According to DFT-r2SCAN, AgCl6Cs2Tl (Fm-3m) has a B0 of 31 GPa.